Calculated properties

Q: What does PBEsol give for GeSn3S7Se in No. 160 (on the lattice of HfSn3S7Se)?
A: The calculated smallest direct gap is 0.735 eV.

Q: What does HSE06 give for barium tetragermanate in No. 150 (+0.8% biaxial strain in the (11-20) plane)?
A: The calculated smallest direct gap is 5.176 eV.

Q: What does HSE06 give for InB3P4 in P-4m2?
A: The calculated smallest direct gap is 0.685 eV.

Q: What does PBE0 give for Ca4Zn2As2BiSb in No. 8?
A: The calculated smallest direct gap is 1.505 eV.